Calculated properties

| compound | case | method | remark | harmonic wavenumber [cm⁻¹] |
|---|---|---|---|---|
| (101)-oriented alpha-cristobalite SiO₂ with 4.9 Q3 Si-OH surface sites per nm² | band of the torsion of OH bonded to Si (mixed with the Si-O stretch of OH bonded to Hf and Si; one mode per cell) at the reacting site after the step O-HfCl2(OH)* + H2O → O-HfCl(OH)2* + HCl (earlier: HfCl4 binds at O-H and loses Cl as HCl, then H2O replaces the grafted group's Cl with OH, releasing HCl), A_cell = 1.6 nm² | r2SCAN+rVV10 | such values missed their lab check in r2SCAN+rVV10; the product may have lower forms | 859 |